Simulation summary

Formula & Case & Method & Remark & Result \\
\hline
amorphous Ta2O5 with 4.7 OH per nm², carrying the product of O-H* + Ru(dmbd)(CO)3 → O-Ru(CO)3(dmbd·H)* & reaction Ru(CO)3(dmbd·H)* + H2 → RuH(CO)3* + dmbd·H2, 1.27 nm² cell, gas at 10 Pa & transition-state theory on r²SCAN+rVV10 & not checked against measurements; one patch of a glass that a learned potential made; the precursor's own reaction is doubtful; the slab has a lower form & activation energy from the local Arrhenius slope for gaseous product desorption at 250 °C 0.89 eV; lg(A/s⁻¹), desorption of the gaseous product, T = 250 °C 18.1; decadic logarithm of the rate constant for release of the gaseous product from the surface in s⁻¹ at 250 °C 9.5 \\
gas-phase dissociation Sn(SMe)4⁻ → Sn(SMe)3⁻ + SMe & - & ωB97M-V//ωB97X-D3(BJ) & not checked against measurements & dissociation energy (T = 0 K) 1.02 eV \\
Mo(110)-(2×1)-O (θ = 1/2, 3-fold hollow sites) & Si atom (in H6NSi3; bonded to 2 H and N, and to Mo of the surface) of reacted trisilylamine (split into H6NSi3 (on Mo and O) and 3 × H (on Mo)), coverage 0.89 per nm² & PBEsol ΔSCF on r²SCAN+rVV10 geometries & not checked against measurements; other products may be lower & Si 2p3/2 binding energy shift relative to Si bonded to 3 H and N in gas-phase SiH₃(NSi₂H₆), with the work function of the adsorbate-free surface added -1.99 eV \\
Si(110) with H termination away from the reaction site & reaction SiH2Cl2(g) → SiH2Cl* + Cl* (dissociative adsorption) at two top atoms that surface each other across a trough (bare Si and bare Si), 1.25 nm² cell & rev-vdW-DF2//r²SCAN+rVV10 & r2SCAN+rVV10 missed its lab check on barriers; a lower path may exist & forward reaction barrier from the adsorbed state 0.17 eV; transition-state energy relative to the separated reactants -0.13 eV; backward reaction barrier 2.22 eV; overall reaction barrier, maximum energy rise from any state to a subsequent state 0.17 eV \\